First-principles data

YbBO₃ (ytterbium borate) (R3̄c) by HSE06 hybrid DFT -> computed band gap 4.52 eV
Al₂O₃ (alumina) (Pnnm) by HSE06 hybrid DFT -> computed band gap 5.22 eV; vs measured: Al2O3 (phase not stated): band gap = 8.85 eV (perpendicular orientation)
Sr₃OsO₆ (P1̄) by HSE06 hybrid DFT -> computed band gap 1.04 eV
bandylite (Cu[B(OH)₄]Cl) by HSE06 hybrid DFT -> computed band gap 4.03 eV
doubly ordered perovskite NaYNiWO₆ by HSE06 hybrid DFT -> computed band gap 4.38 eV
Th₂OsI₂ (R3̄m) by HSE06 hybrid DFT -> computed band gap 0.00 eV
MnVAsO₆ (P3̄1c) by r²SCAN+U -> computed band gap 0.42 eV
Ba₂SrBi₂ (P4/mbm) by HSE06 hybrid DFT -> computed band gap 0.00 eV